DFT results

Within WC, t-PtBi<sub>2</sub> is found to have a density of states N(E) averaged over approximately E<sub>F</sub> ± 0.4 eV of 0.427 states/eV per atom.
Within PET-OMAD-S (machine-learned potential), Mg6P2SbAs in C2/m is found to have a cell volume per atom of 23.3 A^3/atom.
Neutral O in an interstitial position in hafnium titanium carbide HfTiC<sub>2</sub> in R-3m (28-site supercell) was studied in DFT (PBE), where its density of states N(E) averaged over approximately E<sub>F</sub> ± 0.4 eV equals 0.172 states/eV per atom.
The (11-20) surface of YCd2 in P6/mmm (12.4 Å film) was studied in DFT (PBE), where its electron work function equals 3.98 eV.